1. AlIn$_{2}$NP$_{2}$ (Imm2, No. 44), (0 1 0) facet, 9.8 Å film: HSEsol ionization potential (IP) 4.93 eV
2. ordered In$_{2}$SSe$_{1.5}$Te$_{0.5}$ (Pm, No. 6), two-dimensional (2D) nanosheet, 1 layer: r²SCAN+D3(BJ) (remark: doubtful) ionization potential (IP) 6.09 eV
3. BeRbF$_{3}$ (P2$_{1}$2$_{1}$2$_{1}$, No. 19), (0 0 1) facet, 12.5 Å film: r²SCAN ionization potential (IP) 7.79 eV
4. La2AsSb (P63/mmc), (11-20) surface, 4.4 Å film: HISS (remark: doubtful: this k-mesh is coarse for a metal) ionization potential (IP) 4.12 eV
5. Ga$_{2}$InAs$_{2}$Sb (Imm2, No. 44), (1 0 0) facet, 8.4 Å film: HSE06 ionization potential (IP) 5.12 eV
6. BiMnSe$_{2}$Br (Pnma, No. 62), (0 0 1) facet, 12.7 Å film: r²SCAN+rVV10 (remark: not the ground state) ionization potential (IP) 4.59 eV
7. BeLiAs (P6$_{3}$mc, No. 186), (11-20) facet, 7.7 Å film: GGA-PBEsol ionization potential (IP) 3.99 eV
8. copper aluminum ditelluride (CuAlTe$_{2}$) (Pm, No. 6), two-dimensional (2D) nanosheet, 3 layers: HSE06+D3 ionization potential (IP) 5.00 eV
9. BiInTe$_{2}$ (R-3m, No. 166), (11-20) facet, 4.5 Å film: v2-sregTM ionization potential (IP) 4.53 eV
10. magnesium acetylide (MgC$_{2}$) (P4$_{2}$/mnm, No. 136), (1 1 0) facet, 13.9 Å film: MGGAC ionization potential (IP) 6.89 eV
11. ordered PbSe$_{0.5}$Te$_{0.5}$ (P2/m, No. 10), (1 1 0) facet, 11.5 Å film: EV93 ionization potential (IP) 4.29 eV
12. HfPt2Se3Te3 (Cm), sheet, 2 layers: r²SCAN+D3(BJ) ionization potential (IP) 4.80 eV
13. ordered Sr$_{0.8}$Ca$_{0.2}$S (I4/mmm, No. 139), (1 0 0) facet, 6.3 Å film: r²SCAN+rVV10 ionization potential (IP) 3.93 eV
14. zirconium disulfide (ZrS$_{2}$), Se$_{\mathrm{S}}$ in a sheet, 5.56% Se: MS0 ionization potential (IP) 6.75 eV
15. CsPbCl2Br (P4/mbm), (100) surface, 7.7 Å film: GGA-PBEsol ionization potential (IP) 5.96 eV
16. InKTe$_{2}$ (I4/mcm, No. 140), (1 0 0) facet, 12.8 Å film: r²SCAN ionization potential (IP) 5.62 eV
17. HgGeSe (Pmn2$_{1}$, No. 31), (1 1 0) facet, 13.3 Å film: HSE06 ionization potential (IP) 4.84 eV
18. GaIn$_{2}$BiS$_{6}$ (P2$_{1}$/m, No. 11), (0 1 0) facet, 5.7 Å film: HSE06 ionization potential (IP) 6.62 eV
19. AgNCO (P21/m), sheet, 3 layers: rVV10 ionization potential (IP) 7.43 eV
20. silver gallium sulfide (AgGaS$_{2}$) (Pmn2$_{1}$, No. 31), (1 0 0) facet, 7.8 Å film: GGA-PBEsol ionization potential (IP) 5.86 eV
21. CdC$_{4}$N$_{2}$H$_{4}$Cl$_{2}$ (C2/m, No. 12), (1 0 0) facet, 5.8 Å film: r²SCAN ionization potential (IP) 6.61 eV
22. LiRbO (Pnma, No. 62), (1 1 0) facet, 9.2 Å film: GGA-PBEsol ionization potential (IP) 2.25 eV
23. MoSSe, P$_{\mathrm{Se}}$ in a sheet, 1 in 12: r²SCAN ionization potential (IP) 5.78 eV
24. AsP (P3m1, No. 156), two-dimensional (2D) nanosheet, 1 layer: v2-sregTM (remark: doubtful) ionization potential (IP) 6.26 eV